{"formula": "Al2O3(0001) (α phase, clean surface)", "case": "surface Al atom (bonded to 3 O, and to O of the adsorbate; 0.3 Å above the adsorbate-free surface's top heavy atom) beside intact adsorbed HCOOH, areal coverage of 0.73 per square nanometer", "xc": "PBEsol ΔSCF on r2SCAN+rVV10 geometries", "remark": "at best metastable, as a reacted form is lower", "Al 2p3/2 chemical shift referenced to the substrate's own Al 2p3/2 line [eV]": 0.08}
{"formula": "bare RuAl(110)", "case": "surface Al atom (bonded to 6 Ru and 4 Al, and to Cl of the adsorbate; 0.1 Å below the adsorbate-free surface's top heavy atom) beside intact adsorbed WCl6, coverage 1.00 per nm²", "xc": "RPBE ΔSCF on r2SCAN+rVV10 geometries", "remark": "its lab check passed, but had no case like this; at best metastable, as a reacted form is lower", "Al 2p3/2 chemical shift referenced to the substrate's own Al 2p3/2 line [eV]": 0.55}
{"formula": "amorphous SiO2 with 4.1 OH per nm²", "case": "Al atom (bonded to 4 O of the surface) of the adsorbed product of the step O-H* + (O)2AlCl* → (O)3Al* + HCl (earlier: AlCl3 monomer binds at O-H and loses Cl as HCl, then the grafted group loses Cl as HCl to another O-H), coverage 0.69 per nm²", "xc": "r2SCAN ΔSCF on r2SCAN+rVV10 geometries", "remark": "not checked against measurements; one small patch, and a learned potential made the glass; the surface is metastable, as it has a lower form; the product may have lower forms", "Al 2p3/2 XPS peak shift in binding energy, referenced to Al with 3 bonded Cl neighbours in AlCl3 vapour [eV]": -1.45, "initial-state contribution to the aluminum 2p3/2 chemical shift from aluminum with 3 bonded chlorine neighbours in AlCl3 vapour [eV]": -1.08, "core-hole screening part of the Al 2p3/2 CLS relative to Al coordinated to 3 Cl in an isolated AlCl3 molecule [eV]": -0.37}
{"formula": "clean (110) surface of NiAl", "case": "surface Al atom (bonded to 6 Ni and 3 Al, and to F of the adsorbate; 0.1 Å above the adsorbate-free surface's top heavy atom) beside reacted WF6 (split into F5W (on Al and Ni) and F (on Al)), areal coverage of 1.08 per square nanometer", "xc": "RPBE ΔSCF on r2SCAN+rVV10 geometries", "remark": "its lab check passed, but had no case like this; other products may be lower", "Al 2p3/2 chemical shift referenced to the substrate's own Al 2p3/2 line [eV]": 0.49}
{"formula": "clean (10-10) surface of AlN", "case": "surface Al atom (bonded to 3 N, and to O of the adsorbate; 0.1 Å above the adsorbate-free surface's top heavy atom; one of 2 alike) beside reacted H2O2 (split into O2 (on Al) and 2 × H (on N)), areal coverage of 1.08 per square nanometer", "xc": "r2SCAN ΔSCF on r2SCAN+rVV10 geometries", "remark": "its lab check passed, but had no case like this; other products may be lower", "Al 2p3/2 chemical shift referenced to the substrate's own Al 2p3/2 line [eV]": 0.26, "Al 2p3/2 BE shift from the substrate line (initial-state part only) [eV]": -0.07, "final-state (screening) contribution to the Al 2p3/2 binding energy shift from the substrate line [eV]": 0.33}
{"formula": "bare Rh(111)", "case": "Al atom (bonded to C and Cl, and to 3 Rh of the surface) of intact adsorbed AlMe2Cl, coverage 1.01 per nm²", "xc": "RPBE ΔSCF on r2SCAN+rVV10 geometries", "remark": "not checked against measurements; partly dissociated, with a bond stretched by over 18%; at best metastable, as a reacted form is lower", "Al 2p3/2 core-electron binding energy shift (ΔCEBE) relative to Al attached to 2 C and Cl in an isolated (CH3)2AlCl molecule, once the adsorbate-free surface's work function is added [eV]": -2.53}
{"formula": "NH2- and NH-covered beta-phase Si3N4(0001) (6.0 and 6.0 per nm², respectively)", "case": "Al atom (bonded to 3 C, and to N of the surface) of intact adsorbed AlEt3, areal coverage of 0.67 per square nanometer", "xc": "r2SCAN ΔSCF on r2SCAN+rVV10 geometries", "remark": "not checked against measurements", "Al 2p3/2 core-level shift relative to Al bonded to 3 C in gas-phase AlEt3 [eV]": -3.13, "initial-state part of the Al 2p3/2 shift (relative to Al bonded to 3 C in gaseous AlEt3) [eV]": -1.99, "final-state (screening) part of the Al 2p3/2 shift (relative to Al bonded to 3 C in gaseous AlEt3) [eV]": -1.14}
{"formula": "(111) surface of TiN with a full oxygen overlayer where the next nitrogen layer would lie and hydrogen on every third oxygen atom", "case": "Al atom (bonded to 2 C and Cl, and to O of the surface) of intact adsorbed AlMe2Cl, areal coverage of 1.08 per square nanometer", "xc": "r2SCAN ΔSCF on r2SCAN+rVV10 geometries", "remark": "not checked against measurements; an idealized termination", "Al 2p3/2 core-electron binding energy shift (ΔCEBE) relative to Al attached to 2 C and Cl in an isolated (CH3)2AlCl molecule, once the adsorbate-free surface's work function is added [eV]": -3.37, "initial-state part of the Al 2p3/2 shift (relative to Al bonded to 2 C and Cl in gaseous AlMe2Cl, after adding the adsorbate-free surface's work function) [eV]": -1.59, "final-state (screening) part of the Al 2p3/2 shift (relative to Al bonded to 2 C and Cl in gaseous AlMe2Cl, after adding the adsorbate-free surface's work function) [eV]": -1.78}
{"formula": "Mo(110)-(2×1)-O (θ = 1/2, 3-fold hollow sites)", "case": "Al atom (in C2H6Al; bonded to 2 C, and to 2 O of the surface) of reacted AlMe3 (split into C2H6Al (on O) and CH3 (on Mo)), areal coverage of 0.89 per square nanometer", "xc": "r2SCAN ΔSCF on r2SCAN+rVV10 geometries", "remark": "not checked against measurements; other products may be lower", "core-level Al 2p3/2 binding-energy shift (relative to Al bonded to 3 C in gaseous AlMe3, after adding the adsorbate-free surface's work function) [eV]": -1.06, "initial-state part of the Al 2p3/2 shift (relative to Al bonded to 3 C in gaseous AlMe3, after adding the adsorbate-free surface's work function) [eV]": 1.00, "final-state (screening) part of the Al 2p3/2 shift (relative to Al bonded to 3 C in gaseous AlMe3, after adding the adsorbate-free surface's work function) [eV]": -2.06}
{"formula": "bare Ru(0001)", "case": "Al atom (bonded to 3 N, and to 3 Ru of the surface) of intact adsorbed Al(NMe2)3, coverage 0.99 per nm²", "xc": "r2SCAN ΔSCF on r2SCAN+rVV10 geometries", "remark": "not checked against measurements", "core-level Al 2p3/2 binding-energy shift (relative to Al bonded to 3 N in gaseous Al(NMe2)3, after adding the adsorbate-free surface's work function) [eV]": -0.26, "initial-state part of the Al 2p3/2 shift (relative to Al bonded to 3 N in gaseous Al(NMe2)3, after adding the adsorbate-free surface's work function) [eV]": 2.21, "final-state (screening) part of the Al 2p3/2 shift (relative to Al bonded to 3 N in gaseous Al(NMe2)3, after adding the adsorbate-free surface's work function) [eV]": -2.47}
{"formula": "clean CoSi2(111) surface with Si–Co–Si trilayer termination", "case": "Al atom (bonded to 3 C, and to Si and Co of the surface) of intact adsorbed AlMe3, areal coverage of 0.91 per square nanometer", "xc": "r2SCAN ΔSCF on r2SCAN+rVV10 geometries", "remark": "not checked against measurements; at best metastable, as a reacted form is lower", "core-level Al 2p3/2 binding-energy shift (relative to Al bonded to 3 C in gaseous AlMe3, after adding the adsorbate-free surface's work function) [eV]": -1.54, "initial-state part of the Al 2p3/2 shift (relative to Al bonded to 3 C in gaseous AlMe3, after adding the adsorbate-free surface's work function) [eV]": 1.16, "final-state (screening) part of the Al 2p3/2 shift (relative to Al bonded to 3 C in gaseous AlMe3, after adding the adsorbate-free surface's work function) [eV]": -2.70}
{"formula": "bare amorphous InGaZnO4", "case": "Al atom (in CH3Al; bonded to C, and to 2 O of the surface) of the adsorbed product of the step AlMe2* → AlMe* + Me* (earlier: AlMe3 monomer dissociates at its bond to Me), coverage 0.86 per nm²", "xc": "PBEsol ΔSCF on r2SCAN+rVV10 geometries", "remark": "not checked against measurements; one small patch, and a learned potential made the glass; the product may have lower forms", "Al 2p3/2 BE shift from Al bound to 3 C in gas-phase TMA [eV]": 0.09}